First-principles data

(001)-oriented Co2PtNi2 surface (No. 12), 4.0 Å slab by r2SCAN meta-GGA => net spin moment 1.21 Bohr magnetons per atom
Pd4Ni4Ge5Si3 (No. 6), point defect Al_{Ni} (next to 5 Ge, 3 Ni, 1 Pd and 1 Si), on 1 of 8 sublattice sites by SevenNet-l3i5 (machine-learned potential) => ΔE_sub 0.96 eV
B2 PdCu by r2SCAN+rVV10 => average DOS within approximately ±0.4 eV of the Fermi level 1.064 states/eV per atom
(11-20)-oriented Hf4GaGeC2 surface (No. 187), 8.2 Å slab by r2SCAN meta-GGA => average distance from each atom to its closest neighbor 2.298 Å, distance between the top and bottom atomic planes of the slab 6.571 Å, minimum atomic pair distance r_min 2.125 Å
NbFeS5 (No. 11) by HSE06 hybrid DFT (remark: doubtful: the cell's symmetry or starting geometry may have kept it from a lower structure) => net spin moment 0.17 Bohr magnetons per atom
Sc2RuCo (No. 123), point defect Mn_{Co}, on 1 of 8 sublattice sites by GGA-PBEsol => average DOS within approximately ±0.4 eV of the Fermi level 0.672 states/eV per atom, spin polarization near E_F -9.46 %, total spin magnetic moment of the cell 3.744 μ_B, maximum atom-resolved spin moment 3.220 μ_B
Y4Ag4Se3STe4 (No. 8) by DFT-LDA (remark: doubtful: it includes the strain energy of another functional's geometry) => E_mix (ref. YAgSeTe and YAgSTe, both R-3m) 3.455 meV per atom
(010)-oriented Sr2CaIr surface (No. 62), 9.7 Å slab by HSE06 hybrid DFT (remark: doubtful: it includes the strain energy of another functional's geometry) => surface energy σ 0.38 J/m^2
WSSe (No. 51) by r2SCAN meta-GGA => m_h* (harmonic average over directions) 0.755 m_0
(001)-oriented MoAl2 surface (No. 63), 5.5 Å slab by GGA-PBEsol => average DOS within approximately ±0.2 eV of the Fermi level 0.944 states/eV per atom
Rb6Tl3AsP2 (No. 5) by MACE-MPA-0+D3(BJ) (machine-learned potential) => transverse elastic wave velocity in the polycrystal 1.139 km/s, Debye temperature Θ_D from the average sound velocity 114.8 K
Rh6SnSb (No. 225), point defect As_{Sn}, on 1 of 4 sublattice sites by PBEsol+DMFT => largest long-lived d-shell local moment in the paramagnetic state 0.092 μ_B, maximum instantaneous local moment of a d shell 1.239 μ_B
6R-tantalum disulfide, point defect Lu_{Ta} (site 1 of 2), on 1 of 8 sublattice sites by rVV10 => ΔE_sub -1.40 eV
La2PTe (No. 160) by GGA-PBEsol => Debye temperature Θ_D from the average sound velocity 256.5 K
CdZnSe2 (R3m), (11-20) surface, 8.3 Å film by HSE06 hybrid DFT => conduction band minimum below the vacuum level 3.83 eV
Ti2ZnN (No. 194), point defect Au_{Ti}, Au doping level: 6.25% by SOGGA => average DOS within approximately ±0.4 eV of the Fermi level 0.531 states/eV per atom